Computed values

Within r2SCAN, the Nb_Mo defect in molybdenum mononitride (No. 156) (substituted fraction x = 1/18) is found to have a lattice constant a of 2.867 Å, a lattice constant c of 2.842 Å, a mean distance from the doped site to its 6 nearest neighbours of 2.184 Å and a change in volume per atom of 0.408 %.